Relaxed structures from a DFT study of these cases:
- the reaction Al* + pyridine(g) → Al(py)* (py = pyridine) at a top Al atom (originally bonded to 6 F) on α-AlF3(01-12) at its sixfold site
- the reaction Al(py)* + 3 F* → Al vacancy + AlF3(py)(g) (py = pyridine) at a top Al atom (originally bonded to 6 F) on α-AlF3(01-12) at its sixfold site
- the reaction Al* + 3 F* → Al vacancy + AlF3(g) at a top Al atom (originally bonded to 6 F) on α-AlF3(01-12) at its sixfold site
- the reaction Al* + 3 F* + pyridine(g) → Al vacancy + AlF3(py)(g) (py = pyridine) at a top Al atom (originally bonded to 6 F) on α-AlF3(01-12) at its sixfold site
- the vacancy left by removing a top Al atom (originally bonded to 6 F) and 3 F on α-AlF3(01-12) at its sixfold site
- the etch reaction AlF3(s) + pyridine(g) → AlF3(py)(g) (py = pyridine) of bulk AlF3 (R-3c)
- a top Al atom (originally bonded to 6 F) carrying 1 py (py = pyridine) on α-AlF3(01-12) at its sixfold site

They can include metastable forms and reference structures, such as a clean host or a free molecule. Learned potentials proposed many of the starting structures, and made any amorphous part.

A slab (Al48C5F144H5N), relaxed in r2SCAN+rVV10 with the first 56 atoms held:
203
Lattice="13.872 0 0 0.5614 13.8607 0 0 0 30" pbc="T T F"
F 6.68 0.451 6
F 13.616 0.451 6.001
F 3.353 3.916 6
F 10.285 3.914 6.001
F 6.958 7.379 6.001
F 13.898 7.383 6
F 3.633 10.847 6
F 10.57 10.849 6
F 1.965 0.369 7.363
F 8.901 0.369 7.363
F 3.991 1.794 7.396
F 10.927 1.794 7.397
F 5.574 3.834 7.363
F 12.509 3.834 7.362
F 0.663 5.26 7.395
F 7.6 5.259 7.396
F 2.246 7.3 7.363
F 9.181 7.299 7.362
F 4.272 8.725 7.396
F 11.207 8.725 7.395
F 5.854 10.765 7.363
F 12.791 10.765 7.363
F 0.944 12.19 7.396
F 7.88 12.19 7.396
Al 0.153 0.141 7.579
Al 7.089 0.141 7.579
Al 3.762 3.606 7.579
Al 10.697 3.606 7.58
Al 0.434 7.072 7.579
Al 7.37 7.071 7.579
Al 4.042 10.536 7.579
Al 10.978 10.537 7.579
Al 3.605 0.18 7.966
Al 10.541 0.18 7.967
Al 0.277 3.646 7.966
Al 7.214 3.645 7.967
Al 3.886 7.111 7.966
Al 10.822 7.111 7.965
Al 0.559 10.576 7.966
Al 7.494 10.576 7.966
F 6.93 1.913 8.076
F 13.866 1.913 8.076
F 2.002 3.298 8.083
F 8.938 3.297 8.086
F 3.603 5.378 8.076
F 10.539 5.378 8.075
F 5.611 6.763 8.085
F 12.546 6.763 8.082
F 7.211 8.843 8.075
F 14.147 8.843 8.077
F 2.283 10.227 8.084
F 9.219 10.228 8.083
F 3.883 12.308 8.076
F 10.819 12.308 8.077
F 5.891 13.693 8.084
F 12.827 13.693 8.084
F 4.143 3.339 9.418
F 0.815 6.806 9.422
F 7.744 6.809 9.424
F 4.422 10.272 9.423
F 11.358 10.263 9.414
F 1.098 13.725 9.418
F 8.029 13.732 9.421
F 11.048 3.36 9.474
F 3.296 0.604 9.617
F 10.223 0.599 9.613
F 6.926 4.075 9.618
F 13.85 4.071 9.614
F 3.571 7.54 9.614
F 10.508 7.515 9.618
F 7.173 11.003 9.613
F 14.114 11.004 9.614
F 5.463 0.602 10.889
F 12.395 0.577 10.88
F 0.691 2.005 10.86
F 7.609 2.015 10.88
F 2.14 4.068 10.866
F 4.277 5.489 10.879
F 5.732 7.539 10.879
F 12.673 7.526 10.866
F 0.946 8.949 10.877
F 7.875 8.952 10.878
F 2.41 10.998 10.871
F 9.34 10.994 10.869
F 4.558 12.415 10.884
F 11.492 12.4 10.859
F 9.075 4.062 10.974
F 11.21 5.47 10.952
Al 0.279 0.278 11.128
Al 7.216 0.279 11.133
Al 3.883 3.746 11.133
Al 0.548 7.203 11.139
Al 7.485 7.21 11.142
Al 4.159 10.676 11.137
Al 11.094 10.665 11.123
Al 10.679 0.265 11.339
Al 10.832 3.729 11.256
Al 4.02 7.215 11.35
Al 0.696 10.675 11.343
Al 7.627 10.677 11.344
Al 3.747 0.285 11.35
Al 0.429 3.738 11.351
Al 7.353 3.751 11.355
Al 10.959 7.202 11.356
F 3.495 2.045 11.616
F 10.434 2.002 11.636
F 5.595 3.418 11.587
F 12.57 3.379 11.602
F 7.088 5.518 11.614
F 14.046 5.505 11.615
F 2.269 6.894 11.612
F 9.198 6.9 11.617
F 3.77 8.981 11.615
F 10.706 8.978 11.596
F 5.873 10.359 11.616
F 12.814 10.355 11.611
F 7.379 12.441 11.613
F 14.327 12.439 11.617
F 2.556 13.813 11.617
F 9.487 13.797 11.609
F 6.944 0.745 12.882
F 13.833 0.752 12.862
F 3.599 4.212 12.873
F 7.166 7.684 12.879
F 14.118 7.691 12.871
F 3.846 11.145 12.878
F 10.776 11.142 12.858
F 0.871 3.447 13.049
F 10.614 4.096 13.002
F 4.152 0.01 13.069
F 7.656 3.478 13.076
F 4.404 6.952 13.074
F 11.366 6.989 13.061
F 1.105 10.409 13.063
F 8.007 10.394 13.066
F 11.587 13.78 13.069
F 12.737 4.101 14.321
F 2.141 0.659 14.389
F 11.17 2.014 14.387
F 4.292 2.145 14.415
F 0.969 5.626 14.366
F 2.392 7.599 14.434
F 9.319 7.619 14.401
F 4.527 9.09 14.417
F 11.51 9.074 14.393
F 5.998 11.035 14.448
F 12.949 11.045 14.358
F 8.151 12.532 14.353
F 1.252 12.555 14.4
Al 0.406 0.438 14.495
Al 7.295 0.4 14.531
Al 3.977 3.889 14.527
F 5.715 4.122 14.489
F 7.848 5.632 14.459
Al 0.65 7.349 14.519
Al 7.588 7.367 14.526
Al 4.251 10.822 14.526
Al 11.208 10.783 14.487
F 9.058 0.576 14.652
Al 11.013 3.829 14.816
Al 3.889 0.409 14.901
Al 10.861 0.351 14.875
Al 0.547 3.883 14.893
Al 7.494 3.87 14.909
Al 4.151 7.337 14.915
Al 11.092 7.318 14.9
Al 0.829 10.805 14.885
Al 7.775 10.797 14.896
F 9.228 3.52 14.992
F 10.743 5.593 15.045
F 5.68 0.059 15.109
F 12.65 0.051 15.072
F 7.152 2.038 15.127
F 0.256 2.053 15.144
F 2.363 3.539 15.08
F 3.832 5.542 15.126
F 12.909 7.028 15.108
F 5.952 7.052 15.101
F 0.52 9.015 15.125
F 2.622 10.509 15.125
F 9.579 10.487 15.071
F 4.123 12.469 15.126
F 7.451 9.014 15.153
F 11.109 12.418 15.156
F 11.357 3.487 16.424
F 3.591 0.808 16.49
F 7.248 4.191 16.53
F 0.367 4.341 16.478
F 3.88 7.757 16.503
F 10.814 7.806 16.471
F 0.467 11.276 16.454
F 7.544 11.278 16.477
H 9.264 2.075 16.689
N 10.703 0.589 16.825
H 12.7 12.988 17.19
C 9.863 1.489 17.368
C 12.04 13.714 17.65
C 9.77 1.687 18.731
C 11.442 0.004 19.019
H 9.083 2.433 19.106
C 10.577 0.94 19.573
H 12.65 13.254 19.634
H 10.537 1.084 20.645

A slab (Al48C5F144H5N), relaxed in r2SCAN+rVV10 with the first 56 atoms held:
203
Lattice="13.872 0 0 0.5614 13.8607 0 0 0 30" pbc="T T F"
F 6.68 0.451 6
F 13.616 0.451 6.001
F 3.353 3.916 6
F 10.285 3.914 6.001
F 6.958 7.379 6.001
F 13.898 7.383 6
F 3.633 10.847 6
F 10.57 10.849 6
F 1.965 0.369 7.363
F 8.901 0.369 7.363
F 3.991 1.794 7.396
F 10.927 1.794 7.397
F 5.574 3.834 7.363
F 12.509 3.834 7.362
F 0.663 5.26 7.395
F 7.6 5.259 7.396
F 2.246 7.3 7.363
F 9.181 7.299 7.362
F 4.272 8.725 7.396
F 11.207 8.725 7.395
F 5.854 10.765 7.363
F 12.791 10.765 7.363
F 0.944 12.19 7.396
F 7.88 12.19 7.396
Al 0.153 0.141 7.579
Al 7.089 0.141 7.579
Al 3.762 3.606 7.579
Al 10.697 3.606 7.58
Al 0.434 7.072 7.579
Al 7.37 7.071 7.579
Al 4.042 10.536 7.579
Al 10.978 10.537 7.579
Al 3.605 0.18 7.966
Al 10.541 0.18 7.967
Al 0.277 3.646 7.966
Al 7.214 3.645 7.967
Al 3.886 7.111 7.966
Al 10.822 7.111 7.965
Al 0.559 10.576 7.966
Al 7.494 10.576 7.966
F 6.93 1.913 8.076
F 13.866 1.913 8.076
F 2.002 3.298 8.083
F 8.938 3.297 8.086
F 3.603 5.378 8.076
F 10.539 5.378 8.075
F 5.611 6.763 8.085
F 12.546 6.763 8.082
F 7.211 8.843 8.075
F 14.147 8.843 8.077
F 2.283 10.227 8.084
F 9.219 10.228 8.083
F 3.883 12.308 8.076
F 10.819 12.308 8.077
F 5.891 13.693 8.084
F 12.827 13.693 8.084
F 4.138 3.345 9.424
F 11.082 3.335 9.419
F 0.809 6.804 9.424
F 7.749 6.801 9.416
F 4.415 10.27 9.423
F 11.364 10.262 9.417
F 1.1 13.73 9.413
F 8.008 13.764 9.478
F 3.319 0.608 9.62
F 10.233 0.609 9.613
F 6.9 4.048 9.619
F 13.832 4.078 9.612
F 3.565 7.534 9.614
F 10.509 7.532 9.615
F 7.178 10.992 9.614
F 14.112 11.002 9.614
F 12.402 0.6 10.851
F 0.67 2.022 10.869
F 2.126 4.074 10.87
F 9.069 4.058 10.871
F 4.268 5.487 10.886
F 11.209 5.476 10.885
F 5.73 7.533 10.872
F 12.67 7.523 10.881
F 0.942 8.948 10.882
F 7.882 8.937 10.862
F 2.405 10.995 10.876
F 9.35 10.98 10.862
F 4.554 12.412 10.885
F 11.517 12.406 10.873
F 5.471 0.606 10.973
F 7.609 2.01 10.96
Al 0.277 0.279 11.121
Al 3.878 3.745 11.141
Al 10.816 3.734 11.129
Al 0.55 7.209 11.139
Al 7.483 7.206 11.129
Al 4.162 10.676 11.14
Al 11.096 10.67 11.126
Al 7.224 0.268 11.264
Al 10.692 0.275 11.337
Al 0.418 3.75 11.342
Al 10.955 7.206 11.349
Al 0.694 10.679 11.345
Al 3.751 0.285 11.361
Al 7.348 3.742 11.354
Al 4.019 7.216 11.35
Al 7.632 10.665 11.35
F 10.447 2.037 11.619
F 3.478 2.052 11.614
F 5.588 3.434 11.621
F 12.538 3.42 11.606
F 7.095 5.513 11.588
F 14.036 5.511 11.62
F 2.263 6.891 11.616
F 9.204 6.885 11.61
F 3.763 8.976 11.611
F 10.716 8.97 11.617
F 5.872 10.339 11.608
F 12.813 10.35 11.613
F 7.387 12.409 11.628
F 14.317 12.443 11.613
F 2.545 13.821 11.596
F 9.531 13.784 11.621
F 13.826 0.756 12.856
F 3.553 4.219 12.877
F 10.514 4.179 12.875
F 7.174 7.66 12.865
F 14.109 7.68 12.879
F 3.834 11.131 12.878
F 10.781 11.148 12.858
F 7.023 0.651 13.013
F 4.084 0.002 13.073
F 11.145 0.037 13.061
F 0.817 3.477 13.063
F 7.742 3.548 13.065
F 11.344 6.916 13.07
F 4.4 6.952 13.074
F 8.029 10.335 13.052
F 1.079 10.401 13.07
F 8.185 12.46 14.327
F 2.115 0.652 14.394
F 9.172 0.702 14.411
F 4.245 2.168 14.416
F 12.665 4.112 14.353
F 5.698 4.159 14.446
F 0.931 5.62 14.432
F 7.859 5.625 14.439
F 2.385 7.585 14.424
F 9.335 7.553 14.421
F 4.521 9.084 14.434
F 11.488 9.059 14.367
F 5.993 11.029 14.391
F 12.93 11.018 14.404
F 1.215 12.544 14.389
Al 0.396 0.424 14.487
Al 3.964 3.894 14.525
Al 10.928 3.907 14.521
Al 0.649 7.361 14.525
Al 7.579 7.355 14.516
Al 4.257 10.826 14.527
Al 11.182 10.786 14.492
F 11.233 2.159 14.641
Al 7.381 0.338 14.832
Al 3.893 0.404 14.911
Al 10.834 0.366 14.872
Al 0.545 3.868 14.893
Al 7.46 3.867 14.894
Al 4.152 7.338 14.917
Al 11.094 7.336 14.902
Al 0.828 10.802 14.897
Al 7.768 10.807 14.893
F 5.619 0.067 15.045
F 7.152 2.129 15.035
F 12.636 0.081 15.087
F 0.23 2.06 15.112
F 2.333 3.573 15.114
F 9.297 3.595 15.072
F 3.814 5.543 15.131
F 5.946 7.032 15.095
F 12.897 7.034 15.1
F 0.517 9.007 15.149
F 7.462 8.987 15.11
F 2.614 10.498 15.111
F 9.588 10.459 15.109
F 11.09 12.444 15.106
F 4.098 12.457 15.142
F 10.817 5.534 15.158
F 7.815 0.076 16.434
F 3.523 0.831 16.48
F 0.184 4.249 16.476
F 7.266 4.26 16.509
F 3.854 7.737 16.506
F 10.827 7.777 16.485
F 7.444 11.119 16.49
F 0.484 11.274 16.47
H 9.281 2.094 16.709
N 10.694 0.585 16.824
H 12.624 12.914 17.165
C 9.857 1.478 17.38
C 11.96 13.629 17.637
C 9.708 1.602 18.747
C 11.851 13.69 19.01
H 9.016 2.337 19.134
C 10.432 0.763 19.578
H 12.434 13.011 19.615
H 10.328 0.829 20.653
